aqueous [Zn(C6H4O2)2]²⁻ ion, distorted tetrahedral, singlet, ligand bound by 4 phenolic O; ligand, in any protonation state: catecholate
functional: ωB97M-V/SMD//B3LYP-D4 with no outer waters
IAO net charge q(Zn): 1.53 e
mean intrinsic atomic orbital charge per catecholate ligand: -1.77 e

free pair of neutral arsenic and lutetium atoms, lowest electronic state found, unrestricted calculation
functional: scalar-relativistic PBE0
remark: unlike r2SCAN's
net number of unpaired electrons at 1.2 Å: 0.00

In-Ga-Zn oxide (amorphous, 1:2:1 metal atomic ratio), In atom (neighbours O at 2.07, 2.11, 2.21, 2.23 and 2.28 Å; nearest metal Ga at 2.98 Å; 3.61 Å from the defect) at an O vacancy holding one H (charge 0; as H on metal; the missing O was bonded to 1 In and 2 Ga; nearest metals Ga at 1.9 Å, In at 2.6 Å, Ga at 2.7 Å, In at 3.0 Å and In at 3.6 Å)
functional: HSE06 on r2SCAN geometries
remark: a learned potential made the glass; this form is never the stable one in HSE06
s-channel spin population in the atom's projector augmented-wave sphere: 0.001 electrons
p contribution to the atom's net spin in its projector augmented-wave (PAW) sphere: 0.000 electrons
atomic d spin population ρd within the PAW radius: 0.001 electrons

bilayer of H-WSTe (S-W-Te from the bottom) on MoSe2 with its upper layer shifted 5/12 of the cell's long diagonal from AbA AcA stacking, sites lettered from the bottom, anions in capitals, strained to a common lattice, AbA BaB is at 1/3
functional: r2SCAN+rVV10
remark: not checked against measurements
stacking energy relative to AbA BaB: 9.14 meV per unit cell
vdW gap d_vdW (atomic plane to atomic plane): 3.221 angstrom
out-of-plane potential difference (top minus bottom, in vacuum): 1438.4 mV

InGaZnO4 (amorphous, low density, 5.53 g/cm³), O atom (neighbours Ga at 1.85 Å (which has 4 O), Zn at 1.94 Å (5 O), In at 2.13 Å (6 O)), melt-quench model no. 1, without defects, 1 eV smearing, energy calibration from the experimental ZnO peak position
functional: r2SCAN with half a core hole
remark: such values missed their lab check; a learned potential made the glass
O K-edge onset energy (σ = 0.25 Mb): 531.70 eV
E_centroid (O K-edge XAS, 528–548 eV): 538.61 eV
E_peak (O K-edge XAS, peak 1 of 2): 534.6 eV
absorption peak position E_peak at the O K edge (peak 2 of 2): 538.2 eV

gas-phase DI channel e⁻ + PH2Br → 2e⁻ + PHBr⁺ + H
functional: B2GP-PLYP-D3(BJ)//ωB97X-D3(BJ)
remark: not checked against measurements
thermodynamic threshold energy at 0 K: 12.07 eV

dimethylaminosilane on a clean cobalt (0001) surface, undissociated, 1.19 molecules/nm²
functional: r2SCAN+rVV10
remark: this method missed its lab check; partly dissociated, with a bond stretched by over 18%; at best metastable, as a reacted form is lower in r2SCAN+rVV10
ΔE_ads (negative means binding): -2.59 eV

antipolar orthorhombic (Pbca) ZrO2 with Ce on 6.25% of the cation sites, clamped to the polar phase's (111) plane at -3% biaxial strain, in its own lowest orientation, one quasi-random Zr30Ce2O64 cell
functional: r2SCAN+rVV10
Bader charge of Ce (average): 2.40 e
Bader charge of Zr (average): 2.68 e
Bader charge of O (average): -1.33 e

gas-phase reaction Hf(NMe2)3(NiPr2) → Hf(NMe2)3 + NiPr2
functional: PBE0-D3(BJ)
remark: not checked against measurements
bond dissociation enthalpy at 298 K: 376.2 kJ mol⁻¹
entropy of reaction, ΔS_rxn (T = 298 K, P = 1 bar): 205 J/(mol K)

the gas-phase reaction Hf(CH3O)(MeCp)2(CH3) + SiH3NHSiH3 → Hf(N(SiH3)2)(MeCp)2(CH3) + CH3OH, second reactant: a molecular model of an imide bridge; surface modeled: silicon nitride
functional: r2SCAN-D4//ωB97X-D3(BJ)
remark: not checked against measurements
activation enthalpy at 298 K relative to the separated reactants on the singlet surface: 52.6 kJ mol⁻¹

4H-SiC in P63mc, B incorporated on the Si sublattice neighboring N incorporated on the C sublattice, 4H polytype, charge 0, C3v symmetry, atom: the defect's B, with 3 C as neighbours
functional: r2SCAN
Einstein frequency along the stiffest axis (all other atoms fixed): 735 cm^-1
Einstein-oscillator wavenumber ν̃_E for one atom vibrating along its second-stiffest axis in an otherwise rigid lattice: 729 cm^-1
ν̃_E (softest axis, all other atoms fixed): 512 cm^-1

cristobalite-like GeSe2 in I-42d, C incorporated on the Ge sublattice
functional: HSE06
remark: a further charge may be stable; the carriers may be the host's own
lower limit of the stable charge states: -2 e

MoOF adsorbed on Mo(110) precovered with 8.9 C per nm², 1.12 nm² cell
functional: r2SCAN+rVV10//rev-vdW-DF2
remark: the same calculation in rev-vdW-DF2 missed its lab check on clean surfaces; the surface itself rearranges; the layer rearranges into a higher form than its reference, and a lower one may exist; an adsorbed state may be short-lived; the layer has a lower arrangement that the search missed; may include a further rebuilding of the surface
binding energy to the surface (negative if bound): -6.49 eV
E_ads − E_ads(clean surface), positive if weaker: -0.91 eV

gaseous TiCl4, name: titanium tetrachloride
functional: CCSD(T)//ωB97X-D3(BJ)
vertical IE: 11.81 eV

In-Ga-Zn oxide (amorphous, 4:1:1 metal atomic ratio), In atom (bonded to 6 O at 2.07 to 2.39 Å), melt-quench model no. 1, without defects
functional: LAK on r2SCAN geometries
remark: such values missed their lab check, which had only other elements; a learned potential made the glass; the sign means little, as η is near 1
¹¹⁵In nuclear quadrupole coupling constant (C_Q): 183 MHz

bare copper(111), reaction [C6H6N]* + Hf(NO3)4 → NO3* + [C6H6N]Hf(NO3)3 at a full inhibitor layer of aniline (bound by aniline → C6H6N* + ½ H2; 5.4 per nm²), less one molecule per cell,, A = 1.48 nm², P = 10 Pa
functional: transition-state theory on rev-vdW-DF2//r2SCAN+rVV10
remark: not checked against measurements; a higher saddle may lie on the way; a surface atom is drawn up, over an unknown barrier; an unconfirmed saddle; with estimated vibrations
log10 of the net turnover frequency in s⁻¹ at 150 °C, neglecting competing reactions: -29.5
log10 of the net turnover frequency in s⁻¹ at 250 °C, neglecting competing reactions: -24.1
log10 of the net turnover frequency in s⁻¹ at 350 °C, neglecting competing reactions: -20.3

gas-phase DEA reaction HfH2F2 + e⁻ → HfHF2 + H⁻
functional: PBE0-D3(BJ)//ωB97X-D3(BJ)
remark: not checked against measurements
thermodynamic threshold energy at 0 K: 2.71 eV

In-Ga-Zn oxide (amorphous, 1:3:2 metal atomic ratio), O atom (bonded to 3 Ga; 2.51 Å from the defect) at an O vacancy holding two H (charge 0; as two H on metals; the missing O was bonded to 2 Ga and 1 Zn; nearest metals Ga at 1.7 Å, Zn at 2.0 Å, Ga at 2.0 Å, Ga at 3.1 Å and In at 3.4 Å)
functional: LAK on r2SCAN geometries
remark: such values missed their lab check; a learned potential made the glass
¹⁷O quadrupolar coupling constant C_Q: 3.50 MHz

Pt2Al3 in P-3m1, interstitial N
functional: r2SCAN + defect scattering theory
remark: not checked against measurements
orientationally averaged specific residual resistivity (dilute limit): 26.1 μΩ cm per at.%
a-axis residual resistivity per atomic percent in the dilute limit: 18.9 μΩ cm per at.%
Δρ0,c per at.% in the dilute limit: 40.6 μΩ cm per at.%

H-passivated Si(100)-2×1 with each dimer atom bonded to one H, reaction RuCp2 → Ru(C5H5)* + C5H5* (with further changes of bonds, opening one of the surface's Si-Si bonds; RuCp2 = bis(cyclopentadienyl)ruthenium), lateral cell area: 1.18 nm²
functional: optB88-vdW//r2SCAN+rVV10
remark: not checked against measurements; other bonds change too
reaction energy to the adsorbed products, relative to the separated reactants: 1.18 eV

bare NiO(100), etch step CF4(g) → CF3 (on 1 Ni and 1 O) + F (on 1 Ni) (CF4 breaking its C-F bond), 1.38 nm² cell
functional: transition-state theory on HSE06-D3(BJ)//r2SCAN+rVV10
remark: not checked against measurements; its electronic state is in doubt; no Hubbard U
common logarithm of the reaction frequency per free site in s⁻¹ at 25 °C, gas supplied at 1 Torr: -52.6
common logarithm of the reaction frequency per free site in s⁻¹ at 250 °C, gas supplied at 1 Torr: -28.6
common logarithm of the reaction frequency per free site in s⁻¹ at 600 °C, gas supplied at 1 Torr: -15.6
log10 of the kinetic constant in s⁻¹ for the adsorbed molecule passing over the barrier at 25 °C: -45.0
log10 of the kinetic constant in s⁻¹ for the adsorbed molecule passing over the barrier at 250 °C: -20.1

SiF3CH3 adspecies on the Si termination of NbSi2(10-12)
functional: rev-vdW-DF2
adsorption zero-point energy difference, adsorbed minus free state: 0.01 eV
net QTAIM charge on the adsorbate: -0.06 e
ΔΦ_ads at an area of 1.53 nm² per adsorbate: -0.03 eV
harmonic ν_max of the adsorbate: 3037 cm^-1

amorphous Si3N4 with 4.3 NH2 and 4.3 NH per nm², reaction [C2H3O2]* + WF6 → F* + [C2H3O2]WF5 at a full inhibitor layer of acetic acid (bound by AcOH + NH2* → C2H3O2* + NH3; 4.3 per nm²), 1.16 nm² cell, gas at 10 Pa
functional: transition-state theory on optB88-vdW//r2SCAN+rVV10
remark: not checked against measurements; a higher saddle may lie on the way; from a constrained structure, not a true saddle; its edge-sharing tetrahedra may be unusually reactive; one patch of a glass that a learned potential made; the slab has a lower form; with estimated vibrations
log10[k(400 °C)/s⁻¹] for the adsorbed precursor state reacting: 1.4

gaseous RuF(OH), name: fluoro(hydroxo)ruthenium
functional: ωB97M-V//ωB97X-D3(BJ)
remark: a ground state's spin is unsure
E(cation, optimized) − E(cation, neutral geometry): -0.32 eV

interface between fcc Ir(111) and C40-type VSi2(0001), bottom-up layer order, 3:1 surface-cell ratio, up to 2% applied strain, close-packed rows parallel
functional: r2SCAN
remark: an idealized interface
d_int between the lower Ir and the upper VSi2: 2.10 angstrom
shortest cross-interface Ir-Si distance, bottom Ir to top VSi2: 2.34 angstrom
shortest cross-interface Ir-V distance, bottom Ir to top VSi2: 2.60 angstrom

In-Ga-Zn oxide (amorphous, 1:1:2 metal atomic ratio), O atom (neighbours Zn at 1.99 Å (which has 4 O), In at 2.07 Å (5 O), In at 2.13 Å (6 O), Ga at 2.25 Å (5 O)), melt-quench model no. 3, without defects, 1 eV smearing, energy calibration from the experimental ZnO peak position
functional: r2SCAN with a full core hole
remark: not checked against measurements; a learned potential made the glass
cross section at the 1st of 2 maxima in the O K-edge NEXAFS spectrum: 1.08 Mb
oxygen K-edge photoabsorption cross section at peak 2 of 2: 0.82 Mb

clean (0001) surface of ruthenium, Sn atom (bonded to 4 N, and to 2 Ru of the surface) of intact adsorbed Sn(NMe2)4, coverage = 0.99/nm2
functional: PBEsol ΔSCF on r2SCAN+rVV10 geometries
remark: its lab check passed, but had no case like this; partly dissociated, with a bond stretched by over 18%; its calibration, in a metal, may not carry over; at best metastable, as a reacted form is lower
Sn 3d5/2 binding energy (referenced to the Fermi level, calibrated to one measured line): 485.07 eV

reaction Ti(CH3)2Cp2* → Ti(cyclo[CCHCHCHCH])(CH3)2(Cp)* + H* on Si-terminated C54-TiSi2(111) precovered with 17.6 Ti per nm², simulation cell of 1.82 nm² in the surface plane
functional: harmonic transition-state theory on r2SCAN+rVV10//rev-vdW-DF2
remark: the same calculation in rev-vdW-DF2 missed its lab check on clean surfaces' barriers; the program warned about an electronic state; it may split as it lands; may include the slab's own magnetism; the barrier may be too low, as DFT didn't follow the whole path; may be too fast, as any rise to the separated fragments isn't counted
log10 of the rate constant of the forward reaction in s⁻¹ at 200 °C: 13.0
log10 of the rate constant of the forward reaction in s⁻¹ at 300 °C: 13.1
log10 of the rate constant of the forward reaction in s⁻¹ at 400 °C: 13.1

gaseous PH2(NMe2)
functional: PBE0-D3(BJ)
shortest P-H bond length (center to ligand): 1.420 angstrom
longest P–H coordination distance at the P center: 1.438 angstrom
d(P-N), centre to ligand: 1.702 angstrom
IAO charge on the central P: 0.35 e
Bader charge of the central P atom: 1.74 e

free-standing (110) slab of tetragonal (P42/nmc) Hf0.5Zr0.5O2 with 6 cation layers, 1 NH-for-O substitution(s) per 26 Å² surface cell on each side, layer-by-layer Hf/Zr ordering, indices of the 3.6 × 3.6 × 5.2 Å bulk cell
functional: HSE06 on r2SCAN+rVV10 geometries
remark: not checked against measurements; it may have no barrier to the lower form; sensitive to the arrangement of H; only metastable; the k-mesh can miss a band edge
average bulk-based EA of the two surfaces: 1.79 eV

added oxygen atom in amorphous TiSi, mean over cells, most stable site half filled in equilibrium with ideal triplet O2 gas
functional: RPBE on rescaled r2SCAN geometries
remark: not checked against measurements; a site's energy may be too low, if the glass itself settled; a most stable site has a host atom moved to another place, and a lower one may have been missed; a learned potential made the glass
common logarithm of the gas pressure p (bar) at 25 °C: -103.4
common logarithm of the gas pressure p (bar) at 100 °C: -80.7
common logarithm of the gas pressure p (bar) at 400 °C: -40.6

gaseous IrCl(PF3)2, name: chlorobis(trifluorophosphine)iridium
functional: PBE0-D3(BJ)//ωB97X-D3(BJ)
remark: not checked against measurements
vertical IE: 9.26 eV
adiabatic ionisation potential (AIP): 8.89 eV
vertical electron affinity EA_v: 1.67 eV
adiabatic electron affinity Eea: 2.33 eV
VDE of the anion: 3.02 eV